## AlWO4(111) slab (#14)
r2SCAN+U results
E_vac − E_VBM: 6.00 eV